Crystal  Space group  Functional  Enthalpy of formation [eV/atom]
Zr2Rh5Ga  Pbam  r2SCAN meta-GGA  -0.9